First-principles data

Ga2O3 with an amorphous structure, Ga atom (neighbours O at 1.91, 1.91, 1.93 and 2.00 Å; nearest metal Ga at 2.92 Å; 1.89 Å from the defect) with the most spin in its sphere at an O vacancy (charge +1; the missing O was bonded to 3 Ga; nearest metals Ga at 1.7 Å, Ga at 1.9 Å, Ga at 2.4 Å, Ga at 3.3 Å and Ga at 3.6 Å) by r²SCAN (remark: not checked against measurements; a learned potential made the glass; this method's Ga and In couplings were 30 to 70% too small in two measured radicals; the isotropic part lacks core polarization; this form is never the stable one in HSE06) => ⁶⁹Ga isotropic hyperfine coupling constant 1145 MHz, ⁶⁹Ga principal hyperfine coupling (smallest in magnitude) 1108 MHz, gallium-69 principal hyperfine parameter A of intermediate magnitude 1110 MHz, largest-magnitude principal value of the ⁶⁹Ga hyperfine tensor 1217 MHz
InGaZnO4 (amorphous, low density, 4.75 g/cm³), Ga atom (neighbours O at 1.80, 1.82, 1.86 and 1.88 Å; nearest metal Ga at 2.75 Å; 4.09 Å from the defect) at interstitial H (charge 0; as H on metal; nearest metals Zn at 1.6 Å, Ga at 3.5 Å, Ga at 4.1 Å, Ga at 4.2 Å and In at 4.4 Å) by r²SCAN (remark: a learned potential made the glass; this method's Ga and In couplings were 30 to 70% too small in two measured radicals; the isotropic part lacks core polarization; this form is never the stable one in HSE06) => ⁶⁹Ga isotropic hyperfine coupling constant -9.4 MHz, ⁶⁹Ga principal hyperfine coupling (smallest in magnitude) -1.9 MHz, gallium-69 principal hyperfine parameter A of intermediate magnitude -12.7 MHz, largest-magnitude principal value of the ⁶⁹Ga hyperfine tensor -13.7 MHz
amorphous gallium-zinc oxide (5:1 Ga:Zn), Ga atom (neighbours O at 1.82, 1.83 and 1.89 Å; nearest metal Ga at 2.72 Å; 1.71 Å from the defect) with the most spin in its sphere at an O vacancy (charge +1; the missing O was bonded to 3 Ga; nearest metals Ga at 1.6 Å, Ga at 1.7 Å, Ga at 2.6 Å, Ga at 3.3 Å and Ga at 3.4 Å) by HSE06 on r²SCAN geometries (remark: not checked against measurements; a learned potential made the glass; the structure isn't a minimum in HSE06; this method's Ga and In couplings were 30 to 70% too small in two measured radicals; the isotropic part lacks core polarization; this form is never the stable one in HSE06) => ⁶⁹Ga isotropic hyperfine coupling constant 968 MHz, ⁶⁹Ga principal hyperfine coupling (smallest in magnitude) 904 MHz, gallium-69 principal hyperfine parameter A of intermediate magnitude 906 MHz, largest-magnitude principal value of the ⁶⁹Ga hyperfine tensor 1094 MHz